| Compound | Space group | Case | Theory | Remark | Result |
|---|---|---|---|---|---|
| α-Pt$_2$Si | - | Mg at the Si position, 1 out of 8 | HSE06 | doubtful: it includes the strain energy of another functional's geometry | substitution energy 0.5 eV |
| Ca1 Se2 Y1 | P4/mmm | S at the Se position (next to 4 Ca and 2 Y), 5% S-doped | LDA | - | DOS near E$_F$ (about ±0.4 eV) 0.308 states/eV per atom |
| Ca1 O2 Zn1 | Pnma | - | rigid-ion Morse (force field) | - | elastic-constant Debye temperature T$_D$ 534.1 K |
| Al2 In5 P7 | P1 | Zn at the In position (site 2 of 5), 1 out of 10 | HSE06 | - | substitution energy 1.1 eV |
| CoPdPt7 | Fmm2 | - | OFR2 | - | DOS near E$_F$ (about ±0.4 eV) 1.147 states/eV per atom; electron spin polarization in an energy window around E$_F$ -13.11 %; maximum local spin moment 2.153 μB |
| AlIn3Cu2 | Fmm2 | - | PBEsol | - | mean atomic volume 18 Å3/atom |
| O4 Ta1 V1 | I4$_1$md | - | PBEsol+DMFT | - | highest long-lived on-site d-electron moment in the paramagnetic (PM) phase 1.931 μB; largest unscreened (instantaneous) d-shell local moment 2.147 μB |
| ScO | P63/mmc | F substituting for O, 1 in 18 | SevenNet-0 (machine-learned potential) | - | substitution energy 1.2 eV |
| Ir1 O4 Y1 | P2$_1$/c | P at the O position (site 1 of 4), 1 out of 32 | MACE-MPA-0 (machine-learned potential) | - | substitution energy 2.8 eV |
| Cl3 Mn1 Na1 | R$\bar{3}$ | (10$\bar{1}$1) face, 16.2 Å thick film | HSE12s | - | EA 2.1 eV |
| Ti2Pt3Zn2 | R-3m | Ga substituting for Zn, 1 in 8 | mBEEF | - | DOS near E$_F$ (about ±0.4 eV) 0.522 states/eV per atom |
| C3 N2 Zr8 | C2/m | (110) face, 5.6 Å thick film | r2SCAN | - | surface energy per unit area 2.2 J m-2 |
| Ga1 Ge1 Pt2 Sr1 | P4/nmm | (100) face, 8.6 Å thick film | PBEsol | - | workfunction 3.7 eV |
| Zr3Ti2Pt3 | P63/mcm | neutral Pt vacancy, 32-atom cell | r2SCAN | - | average outward relaxation of the first-neighbor shell around the defect 0.006 Å; displacement d$_{max}$ of the most displaced host atom 0.384 Å |
| CuInO3 | R3m | Cl substituting for O (site 3 of 3), 1 in 21 | HSE06 | - | DOS near E$_F$ (about ±0.4 eV) 0.103 states/eV per atom |
| Mg1 Rh1 Ru1 Zr1 | P4mm | Cu at the Mg position, 1 out of 8 | HSE06 | - | substitution energy 1.4 eV |